Simulation summary

r²SCAN gives a Nb substitutional on Zr (14-fold site) in Zr3Sb4 (I4/mmm) (1 in 15) a substitution energy of 1.66 eV.
MS0 predicts that DyAu2Al2 (P4/nmm) (remark: doubtful: it includes the strain energy of another functional's geometry) has a formation energy of -0.89 eV/atom.
HSE06 gives a (11-20)-oriented Ga3AlP3Sb surface (R3m) (9.9 Å film) a mean distance to the nearest neighbour of 2.381 Å, a distance between the film's outermost nuclei of 9.246 Å and a shortest distance between two atoms of 2.312 Å.
PET-OMat-S (machine-learned potential) predicts that a (110)-oriented Zr4TiC5 surface (I4/mmm) (9.2 Å film) has a surface energy of 1.50 J/m2.
r²SCAN gives a Mn substitutional on Zn in cubic ZnS (1 in 16) a substitution energy of -0.20 eV.
LDA gives Ir substituting for Pt in BaPt2Zn4 (P42/mnm) (1 in 8) (remark: doubtful: it includes the strain energy of another functional's geometry) a substitution energy of 1.16 eV.
HSE06 predicts that a (110)-oriented Sr2SbBr surface (I41/amd) (9.2 Å film) has an electron affinity of 2.47 eV.
GGA-PBEsol predicts that a Cu substitutional on Pd (site 1 of 4) in Pd9Al2Bi (P4/mmm) (1 in 36) has a substitution energy of 0.55 eV.
r²SCAN gives a (100)-oriented perovskite RbCuF3 surface (I4/mcm) (5.9 Å film) a work function of 5.97 eV.
PBEsol+D3(BJ) gives a (100)-oriented NpAsS surface (P4/nmm) (7.6 Å film) (remark: doubtful: it includes the strain energy of another functional's geometry) a surface energy of 1.98 J/m2.
GGA-PBEsol predicts that a neutral Ti vacancy in TiMnFe4 (F-43m) (24-atom cell) (remark: doubtful) has a mean outward shift of the defect site's first shell of neighbours of -0.015 Å and a largest shift of a host atom of 0.035 Å.
rev-vdW-DF2 predicts that a neutral Rh vacancy in CaRh4P3 (P4/mmm) (32-atom cell, from the pure elements) (remark: doubtful: it includes the strain energy of another functional's geometry) has a formation energy of 1.60 eV.